Calculated properties

We ran r²SCAN+U on Fe6OF11 in Cm and found that its energy of formation is -2.4 eV per atom.
When Sc5Ru6Al in Immm is calculated with r2SCAN, the energy of formation is -0.6 eV per atom.
When La2NiPtN in P21/m is calculated with r2SCAN, the energy of formation is -1.0 eV per atom.
When CuPS in Pnma is calculated with r2SCAN, the energy of formation is -0.3 eV per atom.
In the lab, CuSO4 (Pnma) shows a formation enthalpy of -771.4 kJ/mol, or -1.333 eV/atom (298 K). We ran r²SCAN+rVV10 on CuSO<sub>4</sub> in P2<sub>1</sub>/m and found that its energy of formation is -1.2 eV per atom.
When Nb<sub>4</sub>PdIn in Cmmm is calculated with r2SCAN, the energy of formation is -0.2 eV per atom.
We ran r²SCAN+U on Cu<sub>3</sub>Mn<sub>4</sub>O<sub>12</sub> in Im-3 and found that its energy of formation is -1.4 eV per atom.
When SrAg<sub>8</sub>In<sub>3</sub> in R3m is calculated with r2SCAN, the energy of formation is -0.1 eV per atom.
When SnV<sub>3</sub>S<sub>6</sub> in P6<sub>3</sub>/mcm is calculated with r2SCAN, the energy of formation is -1.0 eV per atom.
When Fe5Ge3 in Cmcm is calculated with r2SCAN, the energy of formation is 0.1 eV per atom.
We ran r2SCAN on Zr<sub>9</sub>TiIn<sub>2</sub> in P4/mmm and found that its energy of formation is -0.2 eV per atom.
When FrFeMo<sub>2</sub>O<sub>8</sub> in P-3 is calculated with r²SCAN+U, the energy of formation is -2.0 eV per atom.
We ran r2SCAN on Sr<sub>2</sub>Ir<sub>3</sub>CuGa<sub>4</sub> in P-4m2 and found that its energy of formation is -0.5 eV per atom.
We ran r²SCAN+rVV10 on BaSr<sub>2</sub>As<sub>4</sub> in Fdd2 and found that its energy of formation is -1.2 eV per atom.
When Yb-124 (Ba<sub>2</sub>YbCu<sub>4</sub>O<sub>8</sub>) is calculated with r2SCAN, the energy of formation is -1.8 eV per atom.
When LaFeNi<sub>2</sub> in R-3m is calculated with r2SCAN, the energy of formation is -0.2 eV per atom.
We ran r2SCAN on BaGeF in R-3m and found that its energy of formation is -2.4 eV per atom.
In the lab, Ni5Sb2 (C2) shows a formation enthalpy of -152 kJ/mol. We ran r2SCAN on Ni<sub>5</sub>Sb<sub>2</sub> in C2/m and found that its energy of formation is -0.1 eV per atom.
When SrY2Au2 in P4/mbm is calculated with r2SCAN, the energy of formation is -0.7 eV per atom.
When Li2US4 in Imma is calculated with r2SCAN, the energy of formation is -1.4 eV per atom.
When TlAgSnBr<sub>6</sub> in P-31c is calculated with r²SCAN+rVV10, the energy of formation is -0.7 eV per atom.
When Ta<sub>3</sub>Mn<sub>8</sub>Ga in P3m1 is calculated with r2SCAN, the energy of formation is -0.1 eV per atom.
When Sr<sub>4</sub>PtZn<sub>3</sub> in Pmm2 is calculated with r2SCAN, the energy of formation is -0.4 eV per atom.
We ran r²SCAN+rVV10 on CaLa<sub>2</sub>Se<sub>3</sub> in Immm and found that its energy of formation is -2.3 eV per atom.
When Zr3ZnN in Pm-3m is calculated with r2SCAN, the energy of formation is -0.9 eV per atom.
When Mn<sub>2</sub>Se<sub>3</sub> in P-3m1 is calculated with r²SCAN+rVV10, the energy of formation is -0.7 eV per atom.
When ZrAlSi in Cmcm is calculated with r2SCAN, the energy of formation is -0.6 eV per atom.
When NiInS<sub>2</sub> in Cc is calculated with r2SCAN, the energy of formation is -0.5 eV per atom.
We ran r2SCAN on NbPd<sub>8</sub>Al<sub>2</sub> in C2/m and found that its energy of formation is -0.6 eV per atom.
When MgHgSe<sub>2</sub> in P2<sub>1</sub>/m is calculated with r²SCAN+rVV10, the energy of formation is -0.8 eV per atom.
We ran r2SCAN on TaFeRhPt in Pmmm and found that its energy of formation is -0.5 eV per atom.
When Sr<sub>8</sub>As<sub>5</sub>H in I-4 is calculated with r²SCAN+rVV10, the energy of formation is -1.3 eV per atom.